{"formula": "clean Ru(0001) surface", "case": "gain peak (mostly the antisymmetric deformation of CH3 bonded to C; the higher in wavenumber of 2 such) in the infrared difference spectrum (after less before, reacting groups only, field normal to the surface, 20 cm-1 line width) of the step SiH3(NiPr2) → SiH3* + NiPr2*, slab model with a cell area of 1.0 nm²", "xc": "r2SCAN+rVV10", "remark": "not checked against measurements; the product may have lower forms", "integrated absorption intensity A gained per cell, as for one IR line of equal height [km/mol]": 4.5}
{"formula": "alpha-cristobalite SiO₂ (101) surface carrying 4.9 × 10¹⁴ single silanols/cm²", "case": "gain peak (mostly the O-H stretch of hydrogen-bonded OH bonded to Si; the higher in wavenumber of 2 such) in the infrared difference spectrum (after less before, reacting groups only, field normal to the surface, 20 cm-1 line width) of the step Al-O-H* + Hf(NMe2)4 → Al-O-Hf(NMe2)3* + HNMe2 (earlier: AlMe3 monomer binds at O-H and loses Me as CH4, then H2O replaces the grafted group's Me with OH, releasing CH4 (twice)), slab model with a cell area of 1.6 nm²", "xc": "r2SCAN+rVV10", "remark": "not checked against measurements; the product may have lower forms", "integrated absorption intensity A gained per cell, as for one IR line of equal height [km/mol]": 200}
{"formula": "clean Mo(110) surface", "case": "gain peak (mostly the C-H stretch of CH3 bonded to two Mo and Pt) in the infrared difference spectrum (after less before, reacting groups only, field normal to the surface, 20 cm-1 line width) of the step Pt(MeCp)Me3 → Pt(MeCp)Me2* + Me*, slab model with a cell area of 1.1 nm²", "xc": "r2SCAN+rVV10", "remark": "not checked against measurements; other bonds also changed, which the equation doesn't show; the product may have lower forms", "integrated absorption intensity A gained per cell, as for one IR line of equal height [km/mol]": 1.1}